NbWS₂Se₂ (P6̄m2) (uniaxially strained by +1.5% along [0001]) was studied in GFN1-xTB (tight binding), where its DOS near EF (about ±0.2 eV) equals 0.833 states/eV per atom, its strain energy equals 1.021 meV per atom and its uniaxial stress (+ tensile, − compressive) equals 1.080 GPa.

SiZrCN (P4/mmm) was studied in AM05, where its DOS near EF (about ±0.2 eV) equals 0.165 states/eV per atom and its ⟨vF⟩ equals 10.76 10⁵ m/s.

Within PBE, LiAuCu (Imma) is found to have a DOS near EF (about ±0.2 eV) of 0.297 states/eV per atom.

AuAlO₂ (R3̄m) (at 1.5 GPa) was studied in PBE (remark: doubtful), where its DOS near EF (about ±0.2 eV) equals 0.053 states/eV per atom.